Simulation summary

Calculations on rhombohedral Ca2SCl2 in R-3m with rev-vdW-DF2 yield a lowest ω_opt(Γ) (< 0 if imaginary) of 90.92 1/cm. With PET-OMAD-S (machine-learned potential), we obtain for tetragonal Cu2AuRh in P4/mmm a lowest ω_opt(Γ) (< 0 if imaginary) of 82.01 1/cm. With DFT (PBEsol), we obtain for CsMnBiCl6 in P312 a lowest ω_opt(Γ) (< 0 if imaginary) of 30.12 1/cm. Calculations on orthorhombic W4VSi10 in Fmmm with DFT (PBEsol) yield a lowest ω_opt(Γ) (< 0 if imaginary) of 91.13 1/cm. Calculations on rhombohedral CuNiBa2 in R3m with MACE-MPA-0 (machine-learned potential) yield a lowest ω_opt(Γ) (< 0 if imaginary) of 45.58 1/cm. With SevenNet-0 (machine-learned potential), we obtain for tetragonal ZnNiY2 in P4/mmm a lowest ω_opt(Γ) (< 0 if imaginary) of 74.06 1/cm. With EAM (force field), we obtain for WNi3 in P63/mmc a lowest ω_opt(Γ) (< 0 if imaginary) of -90.03 1/cm. Calculations on K2HSBr in P21/m with MACE-MPA-0 (machine-learned potential) yield a lowest ω_opt(Γ) (< 0 if imaginary) of 35.74 1/cm. Calculations on rhombohedral Al4CuTi2 in R3m with EAM (force field) yield a lowest ω_opt(Γ) (< 0 if imaginary) of 40.09 1/cm. Calculations on Cd3Zn2SeTe4 in Imm2 with DFT (PBEsol) yield a lowest ω_opt(Γ) (< 0 if imaginary) of 29.92 1/cm. Calculations on trigonal Mg2SrP2O8 in P-3 with SevenNet-0 (machine-learned potential) yield a lowest ω_opt(Γ) (< 0 if imaginary) of 84.10 1/cm. With DFT (PBEsol), we obtain for hexagonal Ni3Co4 in P63/m a lowest ω_opt(Γ) (< 0 if imaginary) of 165.1 1/cm. Calculations on Y2O2BrI in P4mm with rVV10 yield a lowest ω_opt(Γ) (< 0 if imaginary) of 60.89 1/cm. Calculations on trigonal Ni3CoRu2 in P3m1 with DFT (PBEsol) yield a lowest ω_opt(Γ) (< 0 if imaginary) of 80.24 1/cm. Calculations on monoclinic PbSbO2I in P21/m with MACE-MPA-0 (machine-learned potential) yield a lowest ω_opt(Γ) (< 0 if imaginary) of 41.53 1/cm. Calculations on CaMnCl4 in P2/m with rVV10 yield a lowest ω_opt(Γ) (< 0 if imaginary) of 69.99 1/cm.